{"compound": "ScAgInSn", "space_group": "No. 47", "system": "(010) slab, outermost layer a half layer of AgSn, subsurface ScIn", "method": "r²SCAN", "work function φ [eV]": 4.6}